First-principles data

BaSi (Cmcm), (001) facet, 6.2 Å thick layer / GGA-PBE / density of states within about 0.2 eV of the Fermi level 1.131 states/eV per atom
GaS, bismuth substituting for sulfur (Bi_S) in a sheet, 1/18 substitution / GGA-PBEsol (remark: doubtful) / net spin moment of the cell 1 μB
CSi (Cm), antimony substituting for silicon (Sb_Si) (site 4 of 6), with 8.33% antimony / GGA-PBE / calculated gap between filled and empty levels 0.000 eV
Ge2O6Sn (C2/c), (001) facet, 10.6 Å thick layer / HSE06@PBE / calculated smallest direct gap 2.991 eV
Zr2Ta3 (R-3m) / SevenNet-0 (machine-learned potential) / formation energy 0.12 eV per atom
orthorhombic tridymite (SiO2) (C2221), (110) surface, 13.2 Å film / GGA-PBE / electron affinity 4.93 eV; vs lab value: SiO2 (amorphous): electron affinity = 0.9 eV (298 K)
Ni3Pd2PtSi3 (Amm2), (010) facet, 5.2 Å thick layer / GGA-PBEsol / calculated band gap 0.00 eV
NiAl2, (001) film, about 12 Å thick ({001} on the underlying tetragonal axes) / GGA-PBE / calculated band gap 0.00 eV